First-principles data

diamond cubic Si [Fd-3m], Ag on Si's site, charge -2, spin 1/2, about C1 symmetry, nucleus: Si with 4 Si at 2.34 to 2.37 Å, 5.92 Å from the atom with the most spin | r2SCAN on HSE06 geometries (remark: the isotropic part lacks core polarization) | A_iso(²⁹Si) -17.6 MHz | silicon-29 dipolar hyperfine coupling constant (A∥ − A_iso)/2 -2.63 MHz